First-principles data

| Formula | Case | Theory | Remark | Difference in gas-referenced transition-state energy between the covered and clean surfaces (covered − clean) [eV] |
|---|---|---|---|---|
| surface reaction SiHF_ad → SiH_ad + F_ad on Si-precovered, Si-terminated C54-TiSi2(111) (17.6 Si_ad nm⁻²) | 1.36 nm² cell | r2SCAN+rVV10//rev-vdW-DF2 | the same calculation in rev-vdW-DF2 missed its lab check on clean surfaces' barriers; the layer has a lower arrangement that the search missed; the surface itself rearranges; the layer rearranges into a lower form than its reference; the search may have missed a lower arrangement of the layer | -0.18 |
| N2H4* + Br* → NH2NH* + HBr* on Mo(110) predosed to 3.6 Br per nm² | 1.12 nm² cell | r2SCAN+rVV10//rev-vdW-DF2 | the same calculation in rev-vdW-DF2 missed its lab check on clean surfaces' barriers; the clean surface's value is doubtful | 0.38 |
| reaction Ru(Me-amd)2(CO)2* + H* → Ru(Me-amd)(CO)2* + HMe-amd* on Ru(0001) precovered with 10.1 H per nm² | 1.59 nm² cell, HMe-amd: N,N'-dimethylacetamidine, Me-amd: N,N'-dimethylacetamidinate | optB88-vdW//rev-vdW-DF2 | the same calculation in rev-vdW-DF2 missed its lab check on clean surfaces' barriers; the search may have missed a lower arrangement of the layer; the clean surface's value is doubtful; the barrier may be too low, as DFT didn't follow the whole path; DFT didn't follow the whole path; the clean surface's cell may differ in width | 0.72 |
| the reaction IrF* → Ir* + F* on Ir(211) precovered with 7.3 CO per nm² | 1.09 nm² cell | r2SCAN+rVV10//rev-vdW-DF2 | the same calculation in rev-vdW-DF2 missed its lab check on clean surfaces' barriers; the layer has a lower arrangement that the search missed | 0.51 |
| O–O bond cleavage (O2* → 2 O*) on Rh(111) at a Cp precoverage of 1.3 per nm² | 1.57 nm² cell | rev-vdW-DF2 | this method missed its lab check on clean surfaces' barriers; the clean surface's value is doubtful; the clean surface's cell may differ in width | -0.16 |
| reaction AlH3(N(CH3)3)* → AlH3* + N(CH3)3* on Al/Ni-terminated NiAl(110) precovered with 4.3 CO per nm² | 0.94 nm² cell | r2SCAN+rVV10//rev-vdW-DF2 | the same calculation in rev-vdW-DF2 missed its lab check on clean surfaces' barriers; the clean surface's value is doubtful | -0.03 |
| reaction Cu(hfac)(vtms)* → Cu(hfac)* + vtms* on Al-terminated θ-CuAl2(001) precovered with 15.9 Al per nm² | 1.83 nm² cell, hfac: hexafluoroacetylacetonate, vtms: vinyltrimethylsilane, SiC5H12 | optB88-vdW//rev-vdW-DF2 | the same calculation in rev-vdW-DF2 missed its lab check on clean surfaces' barriers; the surface itself rearranges; only an estimate, as no saddle converged; the clean surface's value is doubtful; further bonds break past the saddle; it binds differently on the clean surface | -0.23 |
| reaction SiCH3* → CH3* + Si* on Co/Si-terminated CoSi(100) precovered with 7.7 O per nm² | 1.17 nm² cell | optB88-vdW//rev-vdW-DF2 | the same calculation in rev-vdW-DF2 missed its lab check on clean surfaces' barriers; the layer has a lower arrangement that the search missed; the surface itself rearranges; counts from the reactant's rearranged layer | 0.24 |